Computed values

crystal	case	theory	remark	E_f of the added N vs. N₂ at 0 K (uncorrected) [eV]
shorted parallel-plate capacitor made of (0001)-oriented WZ Al₀.₆₇Sc₀.₃₃N and (111)-oriented, titanium-terminated TiN electrodes	8 cation planes thick, ordered alloy with zigzag chains of the rarer cation, rock-salt TiN strained to fit the film, abrupt single-domain model, polarized from bottom to top, with one added N atom in the layer of cation plane 6 from the bottom, one per 55 Å², neutral cell	LDA on r2SCAN+rVV10 geometries	not checked against measurements; the electrode is strained by up to 5.6%	1.80